Formula & Space group & Case & Functional & Remark & Result \\
\hline
low-density SiO$_{2}$ glass & - & one triplet O2 molecule, one cell's bottleneck site, center-to-nearest-atom distance 3.15 Å in the unperturbed glass, closest contact pair O/O at 3.12 Å, evaluated at the saddle point & r2SCAN+rVV10 & the glass is a bond-switching model; the search can miss sites where the gas takes an electron or reacts; the top is approximate, as no saddle converged & net charge of the molecule from Bader analysis 0.00 e; fraction of the free-molecule spin retained on the molecule 1; molecular bond length 1.225 Å; largest single-atom displacement of the glass network 0.03 Å; energy cost of deforming the glass 0.00 eV \\
MgCp2 adsorbed on hydroxylated α-Al2O3(0001), with 15.3 bridging OH per nm² & - & 0.73 intact molecules per nm² & RPBE-D3//r2SCAN+rVV10 & not checked against measurements; partly dissociated, with a bond stretched by over 18% & electronic adsorption energy ΔE$_{ads}$, exothermic negative -1.01 eV \\
gas-phase reaction RuH2(PF3)4 → Ru(PF3)4 + H2 & - & - & ωB97M-V//PBE0-D3(BJ) & not checked against measurements & ΔH$_{rxn}$ at 298 K 165.1 kJ/mol; Gibbs energy change on reaction at 298 K and 1 bar 131 kJ/mol; Gibbs energy change on reaction at 500 K and 1 bar 108 kJ/mol; Gibbs energy change on reaction at 700 K and 1 bar 84 kJ/mol \\
H-passivated Si(111) surface with one H per top-layer Si & - & ordered monolayer of the alkene C14H12 (Si-H* + R-CH=CH2 → Si-CH2CH2R*, R = biphenyl-4-yl) & BEEF-vdW on rev-vdW-DF2 geometries & this kind of calculation missed its lab check & most favourable monolayer density in terms of energy per molecule (of 3.13, 3.91 and 5.21) 3.91 molecules/nm² \\
PH$_{3}$ adsorbate on Cu(111) & - & - & r2SCAN+rVV10//rev-vdW-DF2 & the same calculation in rev-vdW-DF2 missed its lab check on binding energies & ΔG$_{ads}$ (harmonic approximation, 200 °C, 10 Pa) 0.10 eV; ΔG$_{ads}$ (harmonic approximation, 300 °C, 10 Pa) 0.31 eV; ΔG$_{ads}$ (harmonic approximation, 400 °C, 10 Pa) 0.51 eV \\
In-Ga-Zn oxide (amorphous, 3:2:1 metal atomic ratio) & - & O atom (bonded to 3 In; 3.14 Å from the defect) at an O vacancy (charge 0; the missing O was bonded to 2 In and 1 Ga; nearest metals In at 1.7 Å, In at 1.8 Å, Ga at 2.4 Å, In at 3.0 Å and Ga at 3.4 Å) & LAK on r2SCAN geometries & such values missed their lab check; a learned potential made the glass; the sign means little, as η is near 1 & nuclear quadrupole coupling constant C_Q of ¹⁷O 4.46 MHz \\
Mo(CO)6 adsorbed on fluorinated monoclinic HfO2(001), with 7.6 bridging F per nm² & - & coverage 0.95 per nm², intact & r2SCAN+rVV10 & one of several forms of this termination; the surface is metastable, as it has a lower form & slab deformation energy 0.13 eV; molecular deformation energy on adsorption 0.04 eV; ΔE$_{int}$ of the deformed adsorbate and slab -1.15 eV; non-local dispersion part of the adsorption energy -0.51 eV \\
gas-phase reaction TaI5 + H2 → TaHI4 + HI & - & - & r2SCAN-D4//PBE0-D3(BJ) & not checked against measurements & ΔH$_{rxn}$ at 298 K 92.0 kJ/mol \\
In-Ga-Zn oxide (amorphous, 4:2:3 metal atomic ratio) & - & O atom (bonded to 3 In and 1 Zn; 3.21 Å from the defect) at an O vacancy (charge 0; the missing O was bonded to 3 In and 1 Zn; nearest metals In at 1.8 Å, Zn at 1.8 Å, In at 2.5 Å, In at 3.1 Å and Zn at 3.6 Å) & r²SCAN & such values missed their lab check; a learned potential made the glass & nuclear quadrupole coupling constant C_Q of ¹⁷O -2.87 MHz; EFG asymmetry parameter η 0.47 \\
Hf$_{0.5}$Zr$_{0.5}$O$_{2}$:Sb (Pca2₁, 18.8% cation-site substitution, 4.69% of O sites vacant for charge balance) & - & zero stress, one Hf$_{13}$Zr$_{13}$Sb$_{6}$O$_{61}$ special quasirandom structure (SQS) & DFT-LDA & not checked against measurements; uncertain, as one strain is very soft & K$_{VRH}$ 179 GPa; arithmetic mean of the Voigt and Reuss shear moduli 86 GPa \\
H atom transfer from adsorbed SiHCl$_{2}$ to the Si-terminated C54-TiSi$_{2}$(111) surface, leaving SiCl$_{2}$* & - & - & harmonic transition-state theory on r2SCAN+rVV10//rev-vdW-DF2 & the same calculation in rev-vdW-DF2 missed its lab check on barriers & base-10 logarithm of the forward reaction rate constant in s⁻¹ at 200 °C 10.6; base-10 logarithm of the forward reaction rate constant in s⁻¹ at 300 °C 11.1; base-10 logarithm of the forward reaction rate constant in s⁻¹ at 400 °C 11.4; log10 of the reverse rate constant in s⁻¹ at 300 °C, per site at unit coverages 9.6 \\
gas-phase dissociation Ru(CO)(PMe3) → Ru(CO) + PMe3 & - & - & r2SCAN-D4//ωB97X-D3(BJ) & not checked against measurements; a ground state's spin is unsure & bond dissociation energy at 0 K 1.93 eV \\
otherwise clean Ge(001)-2×1 under −1.5% in-plane strain & - & reaction Cl* + H* → HCl(g) (recombinative desorption) at neighbouring atoms of two dimers in one row (Ge-Cl and Ge-H), 2.48 nm² supercell & transition-state theory on rev-vdW-DF2//r2SCAN+rVV10 & r2SCAN+rVV10 missed its lab check on barriers; the products lie above the transition state & log10 of the rate constant in s⁻¹ at 300 °C 3.5; log10 of the rate constant in s⁻¹ at 400 °C 4.9; log10 of the rate constant in s⁻¹ at 500 °C 5.9 \\
wurtzite AlN & P63mc & Li on Al's site, neutral, 2 unpaired electrons & GGA-PBEsol & its small supercell probably lowers the symmetry; rough, as its electronic state depends on the k-points & nearest-neighbor Li–N distance 1.94 Å; Li–N distance to the 2nd nearest N atom 2.08 Å; Li–N distance (3rd to 4th nearest N atoms) 2.09 Å \\
Mo at the Σ5 (310)[001] symmetric tilt grain boundary in fcc Ir & - & one solute atom per 0.94 nm² & GGA-PBEsol & only its sign in r2SCAN was checked against measurements & free-surface minus interface segregation energy per solute atom (Rice-Wang, negative = embrittling), with the most stable site on either fracture surface 0.03 eV \\
gaseous TiCp(NMe2) & - & name: (cyclopentadienyl)(dimethylamido)titanium & ωB97X-D3(BJ) & - & Ti partial atomic charge (Hirshfeld) 0.30 e; Hirshfeld partial charge on the cyclopentadienyl (Cp) ligand -0.12 e; Hirshfeld charge on the NMe2 ligand -0.18 e; spin population (Hirshfeld) of the titanium atom 1.77; integrated spin density on the cyclopentadienyl moiety (Hirshfeld partitioning) 0.16; sum of Hirshfeld atomic spin populations over the dimethylamido ligand 0.07 \\
C$_{2}$H$_{2}$ adsorbed on the Al/Ni termination of NiAl(110) & - & - & rev-vdW-DF2 & this method missed its lab check on binding energies & ΔG$_{ads}$ (harmonic approximation, 200 °C, 10 Pa) -0.89 eV; ΔG$_{ads}$ (harmonic approximation, 300 °C, 10 Pa) -0.63 eV; ΔG$_{ads}$ (harmonic approximation, 400 °C, 10 Pa) -0.37 eV \\
tetragonal ZrO$_{2}$ (zirconium(IV) oxide) & P4$_{2}$/nmc & tetragonal structure, in shear on (010) along [001], other stresses relaxed & r²SCAN & - & interatomic distance of the most elongated Zr-O neighbor pair at 0% applied shear strain 2.399 Å; interatomic distance of the most elongated Zr-O neighbor pair at 1.4% applied shear strain 2.430 Å; interatomic distance of the most elongated Zr-O neighbor pair at 2.4% applied shear strain 2.460 Å; interatomic distance of the most elongated Zr-O neighbor pair at 3% applied shear strain 2.477 Å; interatomic distance of the most elongated Zr-O neighbor pair at 3.5% applied shear strain 2.494 Å; interatomic distance of the most elongated Zr-O neighbor pair at 4.4% applied shear strain 2.523 Å \\
reaction Ta(N(CH3)2)4* → Ta(N(CH3)2)3* + N(CH3)2* on N-terminated ε-TaN(10-11) & - & - & harmonic transition-state theory on r2SCAN+rVV10//rev-vdW-DF2 & the same calculation in rev-vdW-DF2 missed its lab check on barriers & base-10 logarithm of the forward reaction rate constant in s⁻¹ at 200 °C 12.6; base-10 logarithm of the forward reaction rate constant in s⁻¹ at 300 °C 12.6; base-10 logarithm of the forward reaction rate constant in s⁻¹ at 400 °C 12.6; log10 of the reverse rate constant in s⁻¹ at 300 °C, per site at unit coverages -4.0 \\
In-Ga-Zn oxide (amorphous, 5:1:6 metal atomic ratio) & - & O atom (bonded to 2 In and 2 Zn; 3.01 Å from the defect) at an O vacancy holding two H (charge 0; as two H on metals; the missing O was bonded to 1 In, 1 Ga and 1 Zn; nearest metals Zn at 1.9 Å, Ga at 1.9 Å, In at 2.3 Å, Zn at 3.4 Å and Zn at 3.5 Å) & HSE06 on r2SCAN geometries & such values missed their lab check; a learned potential made the glass & nuclear quadrupole coupling constant C_Q of ¹⁷O 3.25 MHz \\
single Ta atom on suspended single-layer 1H-MoTe$_{2}$ with one V_Te in the top face & - & - & RPBE on r2SCAN+rVV10 geometries & the same calculation in r2SCAN+rVV10 missed its lab check & −ΔE$_{ads}$ at the most stable site, relative to the free atom 6.18 eV; relative energy of the permeation transition state (reference: isolated atom) -3.88 eV; energy change from an adatom on the pristine sheet to the most stable site -4.51 eV; E$_{TS}$ for penetration vs. adatom on the pristine sheet -2.22 eV \\
monoclinic HfO2(001) on amorphous SiO2 & - & Hf atom (bonded to 2 H at 1.92 to 2.00 Å and 6 O at 2.09 to 2.57 Å; bonded to the added H; 1.3 Å into the monoclinic HfO2 from the interface) at an O vacancy with added 2 H (charge -2; 1.2 Å into the monoclinic HfO2 from the interface) in a stack & r2SCAN ΔSCF on HSE06 geometries & atoms' shifts narrowly missed their lab check; one small model of the interface; the frozen core made Hf's shifts 21% too large in test molecules & ΔE$_{B}$(Hf 4f) relative to the average inside defect-free monoclinic HfO$_{2}$ -1.77 eV \\
amorphous In-Ga-Zn oxide (In:Ga:Zn = 2:2:1) & - & Ga atom (bonded to 5 O; 3.36 Å from the defect) at interstitial H (charge -1; as H on metal; nearest metals Zn at 1.6 Å, In at 1.9 Å, In at 3.0 Å, Zn at 3.3 Å and Zn at 3.3 Å) & LAK on r2SCAN geometries & such values missed their lab check; a learned potential made the glass; usually not the lowest form at this charge; includes a lasting rearrangement of the glass & ⁷¹Ga NMR quadrupolar coupling parameter C_Q 13.7 MHz \\
reaction Al(CH3CH(CH2)CH3)(Me-amd)* → Al(CH3CH(CH2)CH3)* + Me-amd* on Al-terminated θ-CuAl2(001) & - & Me-amd: N,N'-dimethylacetamidinate & r2SCAN+rVV10//rev-vdW-DF2 & the same calculation in rev-vdW-DF2 missed its lab check; the saddle has no imaginary mode on a rigid slab; DFT didn't follow the whole path & activation energy from the adsorbed reactant 1.10 eV \\